First-principles data

V2O5 [P21/m, no. 11]
functional: r2SCAN+U+rVV10
bulk modulus: 40 GPa
experiment: V2O5 (Pmmn): bulk modulus = 50 GPa